MgMoSe4 in P2/c by PET-MAD-S 1.6 (machine-learned potential) (remark: without LO-TO splitting) -> top optical phonon 283 cm-1
Hg3Zn3S4Te2 in P3m1 by PET-OMat-S (machine-learned potential) (remark: without LO-TO splitting) -> top optical phonon 308 cm-1